* ZnInGaO4 (R3m), aluminum substitutional on gallium, ordered model, charge q = 0, n_def = 1×10²⁰ cm⁻³: PBEsol (partly with r²SCAN force constants) + T-matrix and Boltzmann transport (remark: the same calculation in r2SCAN missed its lab check; the real, disordered material conducts heat much less well) mean phonon relaxation rate due to defect scattering at 1.5 THz 0.29 ns⁻¹